Calculated properties

## CuAlTeS (space group Cc), 300 K
r²SCAN results
third-order anharmonic force in classically sampled thermal configurations as a percent of the harmonic force: 20
four-phonon percentage of the total scattering rate of heat-carrying phonons: 11
wave-like tunneling share of κL in percent: 1

## Cu2ZnSiTe2S2 (space group Fmm2), 300 K
r²SCAN results
third-order anharmonic force in classically sampled thermal configurations as a percent of the harmonic force: 21
four-phonon percentage of the total scattering rate of heat-carrying phonons: 15
wave-like tunneling share of κL in percent: 2